Computed values

Within HISS, interstitial C next to interstitial H in 4H-SiC (P63mc) (net spin 1 μB at charge 0 and 0 μB at charge -1, in a metastable form at charge -1) is found to have a mass-weighted displacement ΔQ between the charge states (0/-1) of 0.62 amu^½ Å and a largest displacement of an atom between the charge states (0/-1) of 0.05 Å.

Within r2SCAN, Fe on the Ga site (FeGa) in CuAu-I ordered InGaAs2 (P-4m2, #115) (net spin 5 μB at charge 0 and 4 μB at charge -1) (remark: one charge would lose its carrier to a band) is found to have a mass-weighted displacement ΔQ between the charge states (0/-1) of 1.22 amu^½ Å and a largest displacement of an atom between the charge states (0/-1) of 0.03 Å.

Within HISS, S on the O site next to Zr on the Si site (SO–ZrSi) in quartz (silica) (P3221, #154) (net spin 0 μB at charge +2 and 1 μB at charge +1, in a metastable form at charge +1) (remark: it has rearranged away from the named sites) is found to have a mass-weighted displacement ΔQ between the charge states (+2/+1) of 12.64 amu^½ Å and a largest displacement of an atom between the charge states (+2/+1) of 1.11 Å.

H interstitial (H_i) near the interface, m-ZrO2(001) on a-SiO2 (6.8 Å into the amorphous SiO2 from interface 2, bonded to 1 O at charge +1, bonded to 1 Si at charge -1) was studied in HSE06 (remark: one site in one model; its depth differs with its charge; this method missed its lab check; includes rebonding), where its mass-weighted displacement ΔQ between the charge states (+1/-1) equals 9.1 amu^½ Å.

Within HSE06, interstitial-type C defect near the boundary of non-crystalline SiO2 on non-crystalline InGaZnO4 (1.4 Å into the amorphous InGaZnO4 from interface 2, bonded to 1 Ga + 2 O at charge +2, bonded to 2 O + 1 Zn at charge 0) (remark: one site in one model; the glass itself may hold the carrier; includes a wider rearrangement of the stack; the defect moves or rebonds away from this site; not converged with the cell's size; this method missed its lab check; includes rebonding) is found to have a mass-weighted displacement ΔQ between the charge states (+2/0) of 20.5 amu^½ Å.

Ge on the Si site (GeSi) in disilicon dinitride oxide (Cmc21, #36) (net spin 0 μB at charge 0 and 1 μB at charge -1) was studied in HISS (remark: one charge is never the lowest (negative U)), where its mass-weighted displacement ΔQ between the charge states (0/-1) equals 3.82 amu^½ Å and its largest displacement of an atom between the charge states (0/-1) equals 0.59 Å.

Within r2SCAN, Sb on the In site (SbIn) in ZB indium phosphide (net spin 1 μB at charge +1 and 0 μB at charge 0) is found to have a mass-weighted displacement ΔQ between the charge states (+1/0) of 1.81 amu^½ Å and a largest displacement of an atom between the charge states (+1/0) of 0.09 Å.

Within HSE06, Fe on the Y site (FeY) in C-type yttrium oxide (on the Y site with 6 O neighbours at a mean 2.28 Å, net spin 5 μB at charge 0 and 4 μB at charge -1) is found to have a mass-weighted displacement ΔQ between the charge states (0/-1) of 1.86 amu^½ Å and a largest displacement of an atom between the charge states (0/-1) of 0.18 Å.

Within HSE06, a vacant O site near the interface of the ZrO2/SiO2 stack on the (001) face of Si (2.8 Å into the amorphous ZrO2 from interface 3, the second interface of SiO2 with ZrO2, at a site bonded to 4 Zr) (remark: one site in one model; one charge is only metastable; the glass itself may hold the carrier; the defect moves or rebonds away from this site; a lower structure may be missing; this method missed its lab check; includes rebonding) is found to have a mass-weighted displacement ΔQ between the charge states (+2/+1) of 14.1 amu^½ Å.

Within HISS, the La vacancy (VLa) in rhombohedral lanthanum aluminate (net spin 1 μB at charge -2 and 0 μB at charge -3) is found to have a mass-weighted displacement ΔQ between the charge states (-2/-3) of 4.33 amu^½ Å and a largest displacement of an atom between the charge states (-2/-3) of 0.24 Å.

Within DD-r2SCAN, interstitial Al in wurtzite AlN (P63mc) (net spin 1 μB at charge 0 and 0 μB at charge -1, in a metastable form at charge -1) is found to have a mass-weighted displacement ΔQ between the charge states (0/-1) of 1.76 amu^½ Å and a largest displacement of an atom between the charge states (0/-1) of 0.15 Å.

Si on the N site next to H at an interstitial site (Si(N)–H(i)) in beta-silicon nitride (on the N site with 3 Si neighbours at a mean 1.74 Å, net spin 1 μB at charge +1 and 0 μB at charge 0) was studied in DD-r2SCAN (remark: one charge is never the lowest (negative U)), where its mass-weighted displacement ΔQ between the charge states (+1/0) equals 2.66 amu^½ Å and its largest displacement of an atom between the charge states (+1/0) equals 0.37 Å.

Within HSE06, the O vacancy (VO) in rutile tin dioxide (P42/mnm, #136) (net spin 0 μB at charge +2 and 1 μB at charge +1) is found to have a mass-weighted displacement ΔQ between the charge states (+2/+1) of 3.00 amu^½ Å and a largest displacement of an atom between the charge states (+2/+1) of 0.14 Å.

Sn on the Ga site next to W on the In site (SnGa–WIn) in IGZO (P2/m, #10) (with its cations ordered, on the In site with 6 O neighbours at a mean 2.19 Å, net spin 1 μB at charge +3 and 2 μB at charge +2) was studied in HSE06 (remark: the same atoms are lower as another defect; the pair isn't bound at some charges), where its mass-weighted displacement ΔQ between the charge states (+3/+2) equals 2.56 amu^½ Å and its largest displacement of an atom between the charge states (+3/+2) equals 0.12 Å.

Na on C's site in C (Fd-3m) (net spin 2 μB at charge -1 and 1 μB at charge -2) was studied in DD-r2SCAN (remark: the spin is unsure), where its mass-weighted displacement ΔQ between the charge states (-1/-2) equals 0.94 amu^½ Å and its largest displacement of an atom between the charge states (-1/-2) equals 0.16 Å.

Within HSE06, C on the O site (CO) in α-alumina (R-3c, #167) (net spin 1 μB at charge +5 and 0 μB at charge +4, in a metastable form at charge +4) (remark: it has rearranged away from the named sites; one charge is never the lowest (negative U); the same atoms are lower as another defect; an unsure charge correction) is found to have a mass-weighted displacement ΔQ between the charge states (+5/+4) of 2.34 amu^½ Å and a largest displacement of an atom between the charge states (+5/+4) of 0.26 Å.

Within HSE06, Sb on the Hf site (SbHf) in hafnon (hafnium silicate) (net spin 1 μB at charge -4 and 0 μB at charge -5) (remark: one charge is never the lowest (negative U); it has rearranged away from the named sites; an unsure charge correction) is found to have a mass-weighted displacement ΔQ between the charge states (-4/-5) of 3.08 amu^½ Å and a largest displacement of an atom between the charge states (-4/-5) of 0.21 Å.

Within HISS, S on the O site (SO) in HZO (Pc, #7) (on the O site with 2 Hf + 1 Zr neighbours at a mean 2.11 Å, net spin 1 μB at charge +1 and 0 μB at charge 0) (remark: one charge is never the lowest (negative U)) is found to have a mass-weighted displacement ΔQ between the charge states (+1/0) of 2.71 amu^½ Å and a largest displacement of an atom between the charge states (+1/0) of 0.26 Å.

Au on the Zr site (AuZr) in monoclinic zirconia (P21/c, #14) (net spin 1 μB at charge -2 and 0 μB at charge -3, in a metastable form at charge -3) was studied in DD-r2SCAN, where its mass-weighted displacement ΔQ between the charge states (-2/-3) equals 4.73 amu^½ Å and its largest displacement of an atom between the charge states (-2/-3) equals 0.40 Å.

Al on the As site (AlAs) in B3 aluminum arsenide (net spin 3 μB at charge +1 and 2 μB at charge 0) was studied in DD-r2SCAN, where its mass-weighted displacement ΔQ between the charge states (+1/0) equals 2.07 amu^½ Å and its largest displacement of an atom between the charge states (+1/0) equals 0.15 Å.

Mo on the Ga site (MoGa) in monoclinic gallium oxide (on the Ga site with 6 O neighbours at a mean 2.00 Å, net spin 0 μB at charge +3 and 1 μB at charge +2, in a metastable form at charge +3) was studied in DD-r2SCAN, where its mass-weighted displacement ΔQ between the charge states (+3/+2) equals 2.75 amu^½ Å and its largest displacement of an atom between the charge states (+3/+2) equals 0.14 Å.

Within r2SCAN, Al on Si's site next to Pt on Si's site in diamond cubic Si (Fd-3m) (net spin 0 μB at charge +1 and 1 μB at charge 0) is found to have a mass-weighted displacement ΔQ between the charge states (+1/0) of 2.22 amu^½ Å and a largest displacement of an atom between the charge states (+1/0) of 0.12 Å.

The P self-interstitial (P(i)) in zinc-blende gallium phosphide (net spin 0 μB at charge +1 and 1 μB at charge 0, in a metastable form at charge 0) was studied in HSE06, where its mass-weighted displacement ΔQ between the charge states (+1/0) equals 5.09 amu^½ Å and its largest displacement of an atom between the charge states (+1/0) equals 0.56 Å.

W on the Hf site next to the O vacancy (WHf–VO) in monoclinic hafnium oxide (on the O site with 3 Hf neighbours at a mean 2.08 Å, net spin 1 μB at charge +3 and 2 μB at charge +2) was studied in DD-r2SCAN (remark: the spin is unsure; the pair isn't bound at some charges), where its mass-weighted displacement ΔQ between the charge states (+3/+2) equals 2.17 amu^½ Å and its largest displacement of an atom between the charge states (+3/+2) equals 0.14 Å.